First-principles data

| Crystal | Space group | Case | Functional | Result |
|---|---|---|---|---|
| N₃Nb₂Ru | #189 | - | PBE | density of states within about 0.4 eV of the Fermi energy 0.784 states/eV per atom |
| Hf2TaCN2 | Pm | on the lattice of Hf2ZrCN2 | PBE | density of states within about 0.4 eV of the Fermi energy 0.290 states/eV per atom |
| MoN₂Ti | #156 | -4.5% isotropic strain within the (101̄0) plane | PBEsol | density of states within about 0.4 eV of the Fermi energy 0.420 states/eV per atom; elastic strain energy 94.82 meV/atom; ⟨σ∥⟩ (tension positive) -35.31 GPa |
| C₇NbSi₆ | #160 | - | GFN1-xTB (tight binding) | density of states within about 0.4 eV of the Fermi energy 0.234 states/eV per atom |
| HfCrN2 | P-6 | on the lattice of HfMoN2 | r2SCAN | density of states within about 0.4 eV of the Fermi energy 0.491 states/eV per atom |
| Zr2CO | R-3m | - | PBEsol | density of states within about 0.4 eV of the Fermi energy 0.316 states/eV per atom |
| WGeSi | Cm | -4.5% uniaxial strain along [010] | PBEsol | density of states within about 0.4 eV of the Fermi energy 0.228 states/eV per atom; elastic strain energy 32.17 meV/atom; uniaxial stress (+ tensile, − compressive) -15.88 GPa |
| ordered W₀.₃₇₅Mo₀.₆₂₅N | #8 | uniaxial strain ∥ [001]: +1% | PBE | density of states within about 0.4 eV of the Fermi energy 0.407 states/eV per atom; elastic strain energy 1.410 meV/atom; uniaxial stress (+ tensile, − compressive) 5.546 GPa |